Computed values

At the DFT-r2SCAN level, tetragonal Y2Ni4InGe3 (P-4m2) shows an average Bader volume per Y atom of 15.3 Å³, an average Bader volume per Ni atom of 15.2 Å³, an average Bader volume per In atom of 18.5 Å³ and an average Bader volume per Ge atom of 18.5 Å³.